{"formula": "Ca2Ni", "sg": "Pnma", "case": "(010) surface, 7.9 Å film", "xc": "OFR2", "density of states within about 0.2 eV of the Fermi energy [states/eV per atom]": 0.821}
{"formula": "MnIr7", "sg": "I4/mmm", "case": "Mo_Mn center, site fraction 1/4", "xc": "vdW-DF", "density of states within about 0.4 eV of the Fermi energy [states/eV per atom]": 0.897, "spin polarization P close to the Fermi level [%]": 4.66, "total spin moment per cell [μ_B]": 3.388, "maximum atom-resolved spin moment [μ_B]": 3.280}
{"formula": "AuGaBrI3", "sg": "P1", "case": "sheet, 1 layer", "xc": "TASK", "remark": "doubtful", "ionization potential [eV]": 6.48}
{"formula": "CrPt5", "sg": "P4/mmm", "xc": "DFT-HSE06", "density of states within about 0.2 eV of the Fermi energy [states/eV per atom]": 0.656, "spin polarization P close to the Fermi level [%]": 49.24, "maximum atom-resolved spin moment [μ_B]": 3.265}
{"formula": "Ti2InN", "case": "(11-20) slab, film thickness ~9 Å, plane indexed on the ordered lattice, Sc replacing the outermost In atoms", "xc": "DFT-r2SCAN", "remark": "doubtful", "workfunction [eV]": 3.31}
{"formula": "ordered AlAs0.8P0.2", "sg": "I-4", "xc": "MGGAC", "harmonic average of the effective mass of holes over crystal directions [m₀]": 0.351}
{"formula": "NdN(110)", "sg": "Fm-3m", "case": "3.5 Å thick film", "xc": "DFT-PBEsol", "net magnetization [Bohr magnetons per atom]": 1.50}
{"formula": "Rb2VCl5Br", "sg": "I4mm", "case": "Cr_V center, site fraction 1/4", "xc": "HSE12", "density of states within about 0.4 eV of the Fermi energy [states/eV per atom]": 0.007, "total spin moment per cell [μ_B]": 5, "maximum atom-resolved spin moment [μ_B]": 2.908}
{"formula": "ZrNi2Sn", "sg": "Fm-3m", "case": "(110) surface, 4.4 Å film", "xc": "BEEF-vdW", "calculated E_g [eV]": 0.00, "measured": "bulk ZrNi2Sn (Heusler, Fm-3m): band gap = 0 eV (a metal, no gap)"}
{"formula": "Mg4Au2Ag3", "sg": "P-3m1", "case": "Hg substituting for Ag (14-fold site), 1 in 12", "xc": "WC", "remark": "doubtful: it includes the strain energy of another functional's geometry", "substitutional energy [eV]": -0.35}
{"formula": "VFePt2", "sg": "P4/mmm", "case": "Vac_V (q = 0) center, calculated in a cell of 32 atoms", "xc": "DFT (LDA)", "remark": "doubtful", "density of states within about 0.4 eV of the Fermi energy [states/eV per atom]": 0.825, "spin polarization P close to the Fermi level [%]": -59.79, "total spin moment per cell [μ_B]": 11.52, "maximum atom-resolved spin moment [μ_B]": 2.442}
{"formula": "MgAu8Al2", "sg": "C2/m", "xc": "DFT-PBEsol", "shortest interatomic distance [angstrom]": 2.644}
{"formula": "Y2PtTe", "case": "(11-20) slab, film thickness ~12 Å, plane indexed on the ordered lattice, Pd replacing the outermost Pt atoms", "xc": "DFT-HSE06", "remark": "doubtful: the average over energy may be far from the value at the Fermi level itself, and can even change the other way", "density of states within about 0.2 eV of the Fermi energy [states/eV per atom]": 0.262}
{"formula": "Fr2Zn2Te3", "sg": "P-1", "xc": "DFT-r2SCAN", "unit-cell parameter a [angstrom]": 4.525, "b-axis length [angstrom]": 7.881, "c-axis lattice parameter [angstrom]": 8.586}
{"formula": "Ba3LaTi4O12", "sg": "P4/mmm", "case": "Sr substituting for Ba (site 2 of 3), 1 in 6", "xc": "DFT-PBEsol", "substitutional energy [eV]": -0.24}
{"formula": "LaPd2F8", "sg": "C2/m", "case": "Ag_Pd center, site fraction 1/6", "xc": "DFT-PBEsol", "remark": "doubtful: a missing or small moment may come from starting with too little spin, or none", "density of states within about 0.4 eV of the Fermi energy [states/eV per atom]": 0.274}
{"formula": "KAuCl4(001)", "sg": "P21/c", "case": "6.0 Å thick film", "xc": "DFT-PBEsol", "ionization potential [eV]": 6.72}
{"formula": "Ti3MoCo2Si3(010)", "sg": "Amm2", "case": "5.4 Å thick film", "xc": "DFT-PBEsol", "density of states within about 0.2 eV of the Fermi energy [states/eV per atom]": 0.870, "spin polarization P close to the Fermi level [%]": -12.49, "maximum atom-resolved spin moment [μ_B]": 0.478}
{"formula": "NbW2S4Te2", "sg": "Cm", "xc": "rVV10", "atomic volume [Å³/atom]": 21.6}
{"formula": "L21 NbRu2Al", "case": "Mn_Al center, site fraction 1/8", "xc": "MACE-MPA-0 (machine-learned potential)", "substitutional energy [eV]": 1.65}
{"formula": "Ag2CdSiS3Se(010)", "sg": "Cm", "case": "3.9 Å thick film", "xc": "HISS+SOC", "conduction band minimum below the vacuum level [eV]": 3.15}
{"formula": "CuBi", "sg": "Pmma", "case": "isolated sheet, 1 monolayer", "xc": "r2SCAN+D3(BJ)", "formation enthalpy [eV per atom]": 0.19}
{"formula": "LuCuO2", "sg": "R-3m", "case": "Zr_Lu center, site fraction 1/7", "xc": "DFT-PBEsol", "remark": "doubtful", "substitutional energy [eV]": 1.77}
{"formula": "ordered W0.75Mo0.25S1.75Se0.25", "sg": "Pm", "case": "Se_i (q = 0) center, pure-element reservoirs, 24-atom supercell", "xc": "r2SCAN+rVV10", "remark": "doubtful: the cells may differ in a second way, such as a distortion that only some of them made, so their differences needn't come from the stated change", "defect formation enthalpy ΔH_f [eV]": 2.87}
{"formula": "Rb2TeCl6(101)", "sg": "I4/m", "case": "5.9 Å thick film", "xc": "DFT (LDA)", "conduction band minimum below the vacuum level [eV]": 3.68}
{"formula": "Mn2Ir2Ni5", "sg": "C2/m", "xc": "DFT-r2SCAN", "net magnetization [Bohr magnetons per atom]": 1.18}
{"formula": "Ba3Cu4Sb4", "sg": "C2/m", "xc": "DFT-PBEsol", "atomic volume [Å³/atom]": 25.6}
{"formula": "wurtzite InP", "case": "Ta_In center, site fraction 1/18", "xc": "r2SCAN+rVV10", "total spin moment per cell [μ_B]": 2, "maximum atom-resolved spin moment [μ_B]": 0.945}
{"formula": "InSbS2Se", "sg": "P21/m", "case": "isolated sheet, 1 monolayer", "xc": "r2SCAN+D3(BJ)-ATM", "cleaving energy [J m⁻²]": 0.40}
{"formula": "MgLaNi2P2", "sg": "P-3m1", "xc": "PBEsol+DMFT", "largest screened d-shell local moment in the paramagnetic phase [μ_B]": 0.068, "largest instantaneous d-shell magnetic moment [μ_B]": 0.950}
{"formula": "Ni3Sn-type La3Al", "sg": "P63/mmc", "case": "(0001) surface, 8.1 Å film", "xc": "DFT-PBEsol", "density of states within about 0.2 eV of the Fermi energy [states/eV per atom]": 1.202}
{"formula": "Nb2Ni9Cu", "sg": "P4/mmm", "case": "W_Nb center, site fraction 1/8", "xc": "r2SCAN+rVV10+SOC", "remark": "doubtful: it includes the strain energy of another functional's geometry", "substitutional energy [eV]": 0.94}